When migration of the S interstitial in polar orthorhombic hafnia in Pca21 (q = +2) is calculated with HSE, the migration energy along [0 0 1] is 1.25 eV.

When Si-vacancy-assisted migration of Si-site Sn in 4H-silicon carbide (q = -2, unpaired electrons: 2) is calculated with HSE (remark: this method missed its lab check), the Em in the (0 0 1) plane is 2.95 eV.